First-principles data

r2SCAN+rVV10//rev-vdW-DF2 gives the reaction Al(N(CH3)2)2(MeCp)* → Al(N(CH3)2)2* + (MeCp)* on Al/Sc-terminated Al3Sc(111) (remark: the same calculation in rev-vdW-DF2 missed its lab check) an activation barrier from the adsorbed reactant of 0.39 eV and an energy of the transition state relative to the gas-phase reactant of -1.84 eV.
PBEsol gives B-doped, O-deficient anatase TiO2 (2 B_Ti + 1 V_O in 8 f.u.) (lowest-energy configuration found, relaxed to zero stress, space group P1, parent anatase axes with a ≤ b, single domain at 0 K and constant strain) (remark: the same calculation in r2SCAN+rVV10 missed its lab check; the anatase cell is probably only metastable; the cell is polar, so this may be a frozen ferroelectric's response) a permittivity between fields of ±1 MV/cm (along a) of 42.7, a polarization induced by 1 MV/cm (along a, in the stiffer sense) of 3.55 μC/cm², an energy density stored at 1 MV/cm (along a, in the stiffer sense) of 1.72 J/cm³, a polarization induced by 1 MV/cm (along a, in the softer sense) of 3.84 μC/cm² and an energy density stored at 1 MV/cm (along a, in the softer sense) of 1.90 J/cm³.
ωB97X-D3(BJ) gives the complex between the products W(NH2)Cl4 and SiCl(NH2)3 of the gas-phase reaction of WCl5 with Si(NH2)4 (doublet; second reactant: a molecular model of an amino group; surface modeled: silicon nitride) a Si-Cl distance (bond that the reaction forms) of 2.05 Å and a Si-Cl Mayer bond order (bond that the reaction forms) of 1.16.
PBEsol predicts that a 5-atom Pd cluster on bare tetragonal W2N(001), of the β-Mo2N type (lowest heaped or upright form) (remark: the surface is metastable, as it has a lower form) has a shortest Pd-Pd distance within the cluster of 2.54 Å, a shortest distance to a surface N atom of 2.06 Å, a net Bader charge on the cluster of -1.30 e, a net Hirshfeld spin moment on the cluster of 0.0 μB and an adhesion energy against the free cluster frozen in this shape (positive if bound) of 12.05 eV.
transition-state theory with Eckart tunneling on r2SCAN-D4//ωB97X-D3(BJ) gives gas-phase abstraction from SiH2Cl2 by atomic hydrogen to form SiHCl2 and H2 a log10 of the rate constant in cm³ molecule⁻¹ s⁻¹ (100 °C, high-pressure limit) of -9.1, a log10 of the rate constant in cm³ molecule⁻¹ s⁻¹ (200 °C, high-pressure limit) of -9.2, a log10 of the rate constant in cm³ molecule⁻¹ s⁻¹ (300 °C, high-pressure limit) of -9.3 and a log10 of the rate constant in cm³ molecule⁻¹ s⁻¹ (400 °C, high-pressure limit) of -9.3.
PBEsol predicts that tetragonal P42/nmc ZrO2 with Y and Mo substituting 12.5% and 6.25% of the cations, respectively (fully relaxed, single Zr26Y4Mo2O64 SQS) (remark: not checked against measurements; the tetragonal cell is distorted, and is tetragonal only on average) has a mean optical permittivity of 5.56.
r2SCAN+rVV10//rev-vdW-DF2 gives the reaction CH2CC* + O* → CHCC* + OH* on Co(0001) (remark: the same calculation in rev-vdW-DF2 missed its lab check) an activation barrier from the separately adsorbed reactants of 1.18 eV.
r2SCAN predicts that the Shockley partial with its Burgers vector at 90° to the dislocation line in AlP (space group F-43m) (Burgers vector 1/6⟨112⟩, line along ⟨110⟩, glide plane (111), core structure: glide set, with the single-period reconstruction, dipole array with cores 19 Å apart) (remark: the same calculation in HSE06 missed its lab check; the cell has little or no gap, so it may not be converged; bands overlap or are partly filled) has a highest filled level above the bulk valence band (over both cores, with a bulk gap of 1.92 eV) of 1.17 eV and a lowest empty level above the bulk valence band (over both cores, with a bulk gap of 1.92 eV) of 1.16 eV.
rev-vdW-DF2 predicts that Ni(acac)2 adsorbed on Al/Ni-terminated NiAl(110) precovered with 1.2 acac per nm² (1.64 nm² cell, acac: acetylacetonate) has a shortest bond from adsorbate Ni to surface Ni of 2.57 Å, a shortest bond from adsorbate Ni to surface Al of 2.67 Å, a shortest bond from adsorbate O to surface Al of 1.88 Å, a longest C-C bond length within the adsorbate of 1.51 Å, a longest Ni-O bond length within the adsorbate of 2.05 Å and a longest C-O bond length within the adsorbate of 1.32 Å.
HSE06 gives Al on Si's site next to interstitial O in diamond cubic Si (space group Fd-3m) (charge 0, spin 1/2, about Cs symmetry, nucleus: Si with 3 Si at 2.32 to 2.35 Å and 1 Al at 2.39 Å, 4.17 Å from the atom with the most spin, mean of 2 alike) (remark: this charge is never the stable one; probably depends on the cell's size; sensitive to the k-mesh; the isotropic part lacks core polarization) a principal ²⁹Si hyperfine value (smallest in size) of -2.28 MHz, a principal ²⁹Si hyperfine value (middle in size) of -2.90 MHz and a principal ²⁹Si hyperfine value (largest in size) of -16.6 MHz.
r2SCAN + transition-state theory with a kT/h prefactor gives a regular Ga-O bond near the interface of amorphous Al2O3 on amorphous In3GaZn2O8 (0.4 Å into the amorphous Al2O3 from interface 1, total charge 0, reaction: Ga-O + H2 → Ga-H + H-O) (remark: one path at one site in one model; not checked against measurements) a log10 of the zero-point-corrected forward rate per second (at 125 °C) of -4.8 and a log10 of the zero-point-corrected forward rate per second (at 400 °C) of 2.7.
rev-vdW-DF2//r2SCAN+rVV10 predicts that the reaction F* + BuSH → SBu* + HF (BuSH = butanethiol) on amorphous HfO2 with 6.7 F per nm² (1.19 nm² cell) (remark: not checked against measurements; one patch of a glass that a learned potential made; other bonds change too; the slab has a lower form) has a reaction energy (from the separated reactants to the adsorbed products) of -0.37 eV, a reaction energy (from the separated reactants to the separated products) of 0.70 eV and a desorption energy of the gaseous product of 1.07 eV.
HSE06 gives the point defect Ir_Si in quartz (O2Si) (space group P3221) (charge +2, spin 1/2, about C2 symmetry, nucleus: Si with 4 O at 1.58 to 1.74 Å, 3.2 Å from the atom with the most spin, mean of 2 alike) (remark: the isotropic part lacks core polarization) an isotropic ²⁹Si hyperfine coupling a of -2.94 MHz and an axial ²⁹Si hyperfine coupling b (A∥ = a + 2b) of -0.93 MHz.
PBEsol on rescaled r2SCAN geometries predicts that a freestanding 0.43 nm (0001) film of Os (space group P63/mmc) (2 ML thick) has a density of states at the Fermi level of 1.09 states/(eV atom).
PBEsol on r2SCAN+rVV10 geometries predicts that a free-standing (100) film of 8 cation layers cut from non-polar orthorhombic (Pbcn) ZrO2 (indexed on a 5.0 × 5.6 × 5.2 Å cell, bare) (remark: not checked against measurements; the Pbcn crystal isn't quite a minimum; it may have no barrier to the lower form; only metastable) has a surface energy (mean of both faces) of 1.76 J/m², an energy relative to the bulk monoclinic (P21/c) phase of 559.5 meV per cation and a magnitude of the difference between its faces' vacuum levels of 0.00 eV.
DD-PBE0 on r2SCAN geometries predicts that La interstitial in hydrogenated amorphous silicon nitride (a-SiN:H, 20 at.% H) (in charge state +1, E_F = (E_VBM + E_CBM)/2, averaged over the most favourable site per cell) (remark: not checked against measurements; the glass is a bond-switching model; the guest binds to a flaw of the glass in some cells) has a solution energy (against a free La atom) of -7.01 eV.
r2SCAN + a Boltzmann size-effect model predicts that MnP-type PdSi (single-crystalline, (110) top surface, I ∥ [001], specularity parameter p = 0 at all surfaces) (remark: not checked against measurements; its bulk resistivity comes from a calculation that missed its lab check) has a square-wire resistivity at 295 K (5 nm wide) of 36.0 μΩ cm, a square-wire resistivity at 295 K (10 nm wide) of 27.0 μΩ cm and a square-wire resistivity at 295 K (20 nm wide) of 21.9 μΩ cm.
r2SCAN+rVV10 gives AlCl3 on freestanding 1L-MoSe2 (associative (non-dissociative) adsorption at 0.66 nm⁻²) (remark: not checked against measurements; counts from the monomer, though the vapour can be largely dimers) an adsorption energy (negative if bound) of -0.78 eV.
LAK + Boltzmann transport with a constant mean free path predicts that AgGeLi2 (space group R-3m) (geometry optimized at the r²SCAN level) (remark: the same calculation in r2SCAN missed its lab check; so anisotropic that a polycrystal's value can lie far from the mean) has an apparent carrier density from the size of the mean Hall coefficient at 295 K of 1.46 ×10²² cm⁻³ and a Hall mobility at 295 K per nm of mean free path of 1.86 cm²/(V s).
B2GP-PLYP-D3(BJ)//ωB97X-D3(BJ) gives gaseous Ru(OH)4 (name: tetrahydroxoruthenium) (remark: not checked against measurements; an electronic state is unsure) a vertical electron affinity of 0.12 eV.
r2SCAN predicts that an O atom (bonded to 2 In and 1 Ga; 3.75 Å from the defect) at an O vacancy holding two H (charge +2; as one H on metal and a hydroxyl; the missing O was bonded to 2 In, 1 Ga and 1 Zn; nearest metals Ga at 1.9 Å, Zn at 2.1 Å, In at 2.3 Å, In at 2.5 Å and Zn at 3.3 Å) in amorphous InGaZnO4 generated with a cooling rate of 3 K/ps (remark: such values missed their lab check; a learned potential made the glass) has a quadrupole coupling C_Q of ¹⁷O of 5.27 MHz and a field-gradient asymmetry η of 0.27.
r2SCAN gives Ga-substituted m-phase Hf0.5Zr0.5O2 (P21/c) with a Ga cation fraction of 18.8% and a compensating O-vacancy fraction of 4.69% (fully relaxed, single Hf13Zr13Ga6O61 SQS) (remark: not checked against measurements) a shortest edge of the pseudocubic cell of 5.120 Å, a middle edge of the pseudocubic cell of 5.126 Å and a longest edge of the pseudocubic cell of 5.304 Å.
PBEsol gives the point defect Ni_Co in CoSi2 (space group Fm-3m) (remark: not checked against measurements) a formation energy relative to that of Ni's most stable site (extreme Co-rich limit, where a native defect costs no energy) of 0.00 eV, a formation energy relative to that of Ni's most stable site (extreme Si-rich limit, where a native defect costs no energy) of 0.00 eV and a formation energy relative to that of Ni's most stable site (chemical potentials midway between their two extremes) of 0.00 eV.
HSE06 on r2SCAN geometries predicts that an O atom (bonded to 1 In and 2 Zn; 2.81 Å from the defect) at an O vacancy (charge +2; the missing O was bonded to 3 In and 1 Zn; nearest metals Zn at 1.9 Å, In at 2.3 Å, In at 2.6 Å, In at 2.7 Å and In at 3.2 Å) in In-Zn-O in the amorphous phase (In:Zn at. ratio 2:1) (remark: such values missed their lab check; a learned potential made the glass) has a quadrupole coupling C_Q of ¹⁷O of 6.12 MHz.
r2SCAN-D4/SMD//B3LYP-D4 with no outer waters predicts that the aqueous conversion of [Sn(NO3)(H2O)3]⁺ (roughly square pyramidal, singlet, ligand bound by 2 O) to [Sn(NO3)(H2O)4]⁺ (square pyramidal, singlet, ligand bound by 1 O) (balanced by liquid water; ligand, in any protonation state: nitrate) (remark: not checked against measurements) has a standard Gibbs energy change at 25 °C of 14.6 kJ/mol.
ωB97M-V/C-PCM//B3LYP-D4 gives the aqueous oxidation of the Si-Si bond of SiHF2-SiH3 (a cluster model of silicon) by HO2⁻ (3 further explicit waters, etchant at 1 mol/L, multistep oxidation) (remark: this method missed its lab check; another path, with a much lower barrier, may be taken instead) a Gibbs energy barrier at 25 °C (largest rise from the reactants or any minimum reached first) of 39.9 kJ/mol and a log10 of the Eyring rate per bond in s⁻¹ (25 °C, 1 mol/L of etchant) of 5.8.
a mean-field microkinetic model on optB88-vdW//rev-vdW-DF2 (worse than guessing on published processes) predicts that thermally activated ALD of rhodium on Rh(111) with [Rh(η5-EtC5H4)(CO)2] in the first half-cycle and O3 in the second (doses: 10 Pa for 2 s then 100 Pa for 10 s, with 5 s purges) (remark: this model missed its lab check; the model has no sink for the precursor's carbon, so any that stays limits growth; the window has gaps; near this end, may be a numerical spike) has a lowest temperature of the ALD window (scanned from 50 to 400 °C) of 150 °C.
LAK ΔSCF on r2SCAN geometries predicts that an O atom (neighbours Zn at 2.02 Å (which has 3 O), Zn at 2.03 Å (5 O), In at 2.06 Å (5 O), In at 2.15 Å (5 O); 2.67 Å from the defect) at an O vacancy (charge 0; the missing O was bonded to 3 In and 1 Zn; nearest metals Zn at 1.8 Å, In at 2.0 Å, In at 2.5 Å, In at 2.7 Å and Zn at 2.8 Å) in In-Zn-O in the amorphous phase (In:Zn at. ratio 1:1) (remark: not checked against measurements; a learned potential made the glass) has a core-level O 1s binding-energy shift (relative to its element's mean in the defect-free film) of 0.20 eV.
ωB97M-V/SMD//B3LYP-D4 predicts that the reaction Si(CH3)3-OSi(CH3)3 + H2O (Si–O cleavage, aq) (extra explicit H2O: 3, medium: pure water, mechanism: direct with no adduct) (remark: this method missed its lab check; the change with temperature is unreliable) has a Gibbs energy barrier at 80 °C (largest rise from the reactants or any minimum reached first) of 173.8 kJ/mol, a log10 of the Eyring rate per bond in s⁻¹ (80 °C, in pure water) of -12.8, a Gibbs energy barrier at 160 °C (largest rise from the reactants or any minimum reached first) of 189.9 kJ/mol and a log10 of the Eyring rate per bond in s⁻¹ (160 °C, in pure water) of -9.9.
PW6B95-D3(BJ)//ωB97X-D3(BJ) predicts that the gas-phase protolysis Ir(C2H4)2Cp + HCl → Ir(C2H4)2Cl + CpH (remark: the same calculation in ωB97M-V missed its lab check on transition metals' reaction enthalpies) has a reaction enthalpy at 298 K of 114.2 kJ/mol.
ωB97M-V//ωB97X-D3(BJ) gives gas-phase silyl group transfer between Si(OCH3)4 and Si2H6 producing CH3OSi(OCH3)(SiH3)OCH3 and SiH3OCH3 (remark: not checked against measurements) an activation enthalpy at 298 K (from separated reactants, singlet path) of 175.0 kJ/mol.
r2SCAN predicts that substitutional N at the O site in a-InGaZnO with In:Ga:Zn = 2:2:1 (relative to half a molecule each of N2 and O2, electron chemical potential at the CBM, O site originally bonded to In at 2.04, 2.06 and 2.07 Å) (remark: a learned potential made the glass; not checked against measurements, and a related check on crystals missed; one site in one model) has a formation energy (charge +1) of 5.89 eV and a formation energy (charge -1) of 4.02 eV.